Computed values

- Ba2Pd3In5 in Ibam: r²SCAN Fermi-level DOS projected onto Ba 5d orbitals (per eV per Ba atom) 0.64, Fermi-level DOS projected onto Pd 4d orbitals (per eV per Pd atom) 0.22, Fermi-level DOS projected onto In 5s orbitals (per eV per In atom) 0.057, Fermi-level DOS projected onto In 5p orbitals (per eV per In atom) 0.60
- Ca4Cu5Si3 in Cm: r²SCAN Fermi-level DOS projected onto Ca 3d orbitals (per eV per Ca atom) 0.29, Fermi-level DOS projected onto Cu 3d orbitals (per eV per Cu atom) 0.057, Fermi-level DOS projected onto Si 3p orbitals (per eV per Si atom) 0.28